Simulation summary

4-layer GaSe with AbbA BccB CbbC BaaB stacking, bottom-up stacking notation, uppercase anions / r²SCAN+rVV10 / distance between neighboring atomic planes at the interface of layers 1 and 2 from the bottom 3.309 Å / distance between neighboring atomic planes at the interface of layers 2 and 3 from the bottom 3.330 Å / distance between neighboring atomic planes at the interface of layers 3 and 4 from the bottom 3.309 Å